{"compound": "TaNO", "space_group": "C2/m", "system": "-2.4% biaxial strain in the (001) plane, other dimensions held", "method": "AM05", "total energy per atom referenced to zero strain [meV atom⁻¹]": 28.45, "mean in-plane stress σ∥ (positive = tensile) [GPa]": -14.65}
{"compound": "Pb2MgSnSe4", "space_group": "No. 10", "system": "+2.25% [010] uniaxial strain, lateral dimensions fixed", "method": "PBEsol", "total energy per atom referenced to zero strain [meV atom⁻¹]": 3.619, "uniaxial tensile stress (negative in compression) [GPa]": 1.946}
{"compound": "Te2Se", "space_group": "No. 160", "system": "biaxially strained by -2% in the (0001) plane", "method": "MACE-MPA-0+D3(BJ) (machine-learned potential)", "total energy per atom referenced to zero strain [meV atom⁻¹]": 4.801, "mean in-plane stress σ∥ (positive = tensile) [GPa]": -1.346}
{"compound": "WMo2Se2Te4", "space_group": "No. 156", "system": "under biaxial strain of +2% in the (0001) plane, other dimensions fixed", "method": "optB88-vdW", "total energy per atom referenced to zero strain [meV atom⁻¹]": 10.12, "mean in-plane stress σ∥ (positive = tensile) [GPa]": 3.024}